Q: What does r2SCAN give for a (10-10)-oriented MgO6Sc2Sn surface in P-3m1 (8.7 Å thick film)?
A: The E_surf is 0.88 J/m^2.

Task: estimate the HSE06 result for a (10-10)-oriented AgW6 surface in R-3 (10.3 Å thick film) (remark: doubtful: it includes the strain energy of another functional's geometry).
Answer: E_surf 2.96 J/m^2

Q: What does PBEsol give for the (110) surface of IrRhZnSn in F-43m (8.8 Å film)?
A: The E_surf is 1.39 J/m^2.

Q: What does HISS give for a (001)-oriented Ga2Mg3Rh surface in Immm (7.7 Å thick film) (remark: doubtful: it includes the strain energy of another functional's geometry)?
A: The E_surf is 0.79 J/m^2.

Task: estimate the MACE-MPA-0 (machine-learned potential) result for a (100)-oriented Ag2Al2Sr surface in I4/mmm (6.5 Å thick film).
Answer: E_surf 0.75 J/m^2

Task: estimate the LDA result for a (11-20)-oriented Al5P2Sb3 surface in R3m (6.2 Å thick film) (remark: doubtful: it includes the strain energy of another functional's geometry).
Answer: E_surf 0.77 J/m^2

Task: estimate the SevenNet-l3i5 (machine-learned potential) result for a (010)-oriented Hf3In2PdPt2Zn surface in Amm2 (12.9 Å thick film).
Answer: E_surf 1.05 J/m^2

Task: estimate the PBEsol result for the (110) surface of Nb4Mo3Cr in P4/mmm (9.0 Å film).
Answer: E_surf 2.76 J/m^2

Q: What does HSE06 give for the (110) surface of Ti4CuGa5 in P4/m (17.5 Å film) (remark: doubtful: it includes the strain energy of another functional's geometry)?
A: The E_surf is 2.20 J/m^2.

Q: What does BEEF-vdW give for a (110)-oriented Al4NiSc surface in P2_1/m (7.6 Å thick film) (remark: doubtful: it includes the strain energy of another functional's geometry)?
A: The E_surf is 1.69 J/m^2.

Q: What does r2SCAN give for a (110)-oriented FeP4 surface in C222_1 (8.9 Å thick film)?
A: The E_surf is 1.32 J/m^2.

Task: estimate the HSE06 result for the (110) surface of MgAu2Sn in Fm-3m (7.1 Å film) (remark: doubtful: it includes the strain energy of another functional's geometry).
Answer: E_surf 0.51 J/m^2

Q: What does HSE06 give for the (010) surface of MgCd3S2Te2 in Cm (4.3 Å film)?
A: The E_surf is 0.25 J/m^2.

Q: What does r²SCAN+SOC give for a (11-20)-oriented AlCaGaIr surface in R3m (4.3 Å thick film) (remark: doubtful: it includes the strain energy of another functional's geometry)?
A: The E_surf is 1.21 J/m^2.

Q: What does PBEsol give for a (110)-oriented AuPdZr4 surface in P4/mmm (4.7 Å thick film)?
A: The E_surf is 1.82 J/m^2.

Task: estimate the HSEsol result for a (100)-oriented LaMgY surface in I4mm (7.5 Å thick film) (remark: doubtful: it includes the strain energy of another functional's geometry).
Answer: E_surf 0.91 J/m^2

Q: What does PBEsol give for a (110)-oriented Ba2CaSr surface in F-43m (13.3 Å thick film)?
A: The E_surf is 0.40 J/m^2.

Q: What does LDA give for a (001)-oriented CoCu5Ti6 surface in C2/m (12.6 Å thick film) (remark: doubtful: it includes the strain energy of another functional's geometry)?
A: The E_surf is 2.32 J/m^2.

Task: estimate the PET-MAD-S 1.6 (machine-learned potential) result for a (101)-oriented Nb2Si2Ti surface in P4/mbm (9.2 Å thick film).
Answer: E_surf 2.77 J/m^2

Task: estimate the r2SCAN result for a (10-10)-oriented AuCuSn2 surface in P-3m1 (7.3 Å thick film).
Answer: E_surf 0.75 J/m^2

Q: What does LDA give for a (001)-oriented Ca2IrSr surface in Cmcm (9.2 Å thick film)?
A: The E_surf is 0.79 J/m^2.

Q: What does r2SCAN give for the (100) surface of Ni6SbTe2 in I4mm (5.6 Å film) (remark: doubtful: the cells may differ in a second way, such as a distortion that only some of them made, so their differences needn't come from the stated change)?
A: The E_surf is 1.11 J/m^2.

Task: estimate the r2SCAN result for a (11-20)-oriented As2Cd2KRb surface in P-3m1 (4.5 Å thick film).
Answer: E_surf 0.40 J/m^2

Q: What does r²SCAN+D3(BJ)-ATM give for the (11-20) surface of VGe2 in P6222 (6.3 Å film)?
A: The E_surf is 1.60 J/m^2.